r²SCAN+rVV10 gives a Pca2_1 Hf0.5Zr0.5O2(001) ferroelectric capacitor with Si-terminated CoSi2(001) electrodes under short-circuit boundary conditions (8 cation planes thick, ordered alloy, fluorite-type CoSi2 strained to fit the film, abrupt single-domain model, polarization counted from cubic fluorite, with 1/2 O added and 1/2 H added for each outermost cation at its top interface, polarized away from the top interface, at the interface that the polarization points toward) (remark: not checked against measurements; the electrode is strained by up to 5.1%; an electrode reconstructed) an areal density of contacts from the film's O to the electrode's Si of 7.6 per nm², a shortest length of contacts from the film's O to the electrode's Si of 1.72 Å, a mean length of contacts from the film's O to the electrode's Si of 1.72 Å, an areal density of contacts from the film's Zr to the electrode's Si of 15.1 per nm², a shortest length of contacts from the film's Zr to the electrode's Si of 2.85 Å and a mean length of contacts from the film's Zr to the electrode's Si of 2.95 Å.